Task: estimate the r2SCAN result for Na-doped SnO (10^19.6 cm⁻³) grown at 400 °C with an anion share of 1 (remark: an upper limit).
Answer: decimal logarithm of the compensation charge density in cm⁻³ 12